First-principles data

| crystal | space group | functional | mean screening shift of Co 2p3/2 [eV] |
|---|---|---|---|
| Fe₂Co₄GaSi | R3̄m | DFT (r2SCAN) | 0.06 |